Computed values

| formula | space group | system | theory | remark | result | measured |
|---|---|---|---|---|---|---|
| greenockite (cadmium sulfide) | - | at p = 2 GPa | PBE | - | lattice constant a 4.148 Å; lattice constant c 6.753 Å; density 4.768 g/cm³; mean distance to the nearest neighbour 2.536 Å; shortest distance from Cd to its first shell of neighbours 2.536 Å; longest distance from Cd to its first shell of neighbours 2.542 Å | CdS (hexagonal, P63mc) at ambient pressure: a = 4.136, c = 6.714 Å (300 K); CdS (wurtzite, P63mc) at ambient pressure: density 4.83 g/cm³ |
| NbTi5O12 | C2/m | - | PBEsol | - | lattice constant a 8.817 Å; lattice constant b 6.570 Å; lattice constant c 7.176 Å; density 4.566 g/cm³; mean distance to the nearest neighbour 1.945 Å; β of the conventional cell 113.5 ° | - |
| Hf<sub>2</sub>WMo<sub>3</sub>N<sub>6</sub> | P3m1, no. 156 | at p = 6 GPa | r²SCAN | - | lattice constant a 2.893 Å; lattice constant c 17.21 Å; density 12.15 g/cm³; mean distance to the nearest neighbour 2.189 Å; shortest distance from N to its first shell of neighbours 2.165 Å; longest distance from N to its first shell of neighbours 2.253 Å | - |
| FePb<sub>2</sub>TaO<sub>6</sub> | Fm-3m, no. 225 | - | PBE | not the ground state | lattice constant a 8.077 Å; density 9.419 g/cm³; mean distance to the nearest neighbour 2.176 Å | - |